[r²SCAN+rVV10] cristobalite-like germanium diselenide (space group I4̄2d, no. 122), substitutional As on the Ge site: shortest As–Se separation, defect charge 0 = 2.42 angstrom, off-centre displacement of the As atom at charge 0 = 0.20 angstrom, shortest As–Se separation, defect charge -1 = 2.45 angstrom, off-centre displacement of the As atom at charge -1 = 0.46 angstrom
[r2SCAN] zinc-blende ZnSe, interstitial As (remark: the guest may have taken a host atom's site): shortest As–Se separation, defect charge +3 = 2.47 angstrom